First-principles data

Mg₂HgCdSe₄ (I4̄2m)
functional: r2SCAN+rVV10
G-modulus: 15 GPa
Young's modulus (Y): 41 GPa

Hg₅TeS₄ (P3m1)
functional: HSE06
calculated band-gap energy: 0.00 eV